Calculated properties

Calculations on Cd2SSe [Cm] with PET-OMAD-S (machine-learned potential) yield a ΔH_f of -0.59 eV per atom.
With r2SCAN, we obtain for an ultrathin sheet of Sn2PNCl2 a ΔH_f of -0.29 eV per atom.
With PET-OMat-S (machine-learned potential), we obtain for LaSi6 [No. 63] a ΔH_f of -0.15 eV per atom.
Calculations on Cd3S2Se [No. 157] with PET-OMat-S (machine-learned potential) yield a ΔH_f of -0.64 eV per atom.
Calculations on MgCr4O8 [No. 166] with PBEsol yield a ΔH_f of -2.04 eV per atom.
When BP (cubic, F-43m) is measured, the formation enthalpy is -115.5 kJ/mol (298 K). With LDA, we obtain for BP (boron phosphide) [No. 42] a ΔH_f of 0.02 eV per atom.
With MACE-MPA-0 (machine-learned potential), we obtain for AgSbOS [No. 156] (remark: doubtful: it relaxed to a cell whose proportions differ from the given one's by over 8%) a ΔH_f of -0.43 eV per atom.
Calculations on HfZr3O8 [Pm-3m] with PBEsol yield a ΔH_f of -3.51 eV per atom.
Calculations on CoPtAl2 [No. 26] with PBE (remark: doubtful: it includes the strain energy of another functional's geometry) yield a ΔH_f of -0.59 eV per atom.
With SevenNet-0 (machine-learned potential), we obtain for BaPbTi2O6 [No. 225] a ΔH_f of -2.73 eV per atom.
Calculations on O3-type NaVS2 with PBEsol yield a ΔH_f of -1.04 eV per atom.
Calculations on Hf3TiN2 [No. 9] with r²SCAN+D3(BJ)-ATM (remark: doubtful: it includes the strain energy of another functional's geometry) yield a ΔH_f of -1.38 eV per atom.